DFT results

1. InGaZnO4 (amorphous), O atom (bonded to 1 In, 1 Ga and 1 Zn; 3.05 Å from the defect) at interstitial H (charge -1; as H on metal; nearest metals Ga at 1.8 Å, In at 1.9 Å, Ga at 2.7 Å, Zn at 3.0 Å and In at 3.1 Å): HSE06 on r2SCAN geometries (remark: such values missed their lab check; a learned potential made the glass; usually not the lowest form at this charge) ¹⁷O quadrupole coupling C_Q (eQV_zz/h) 6.36 MHz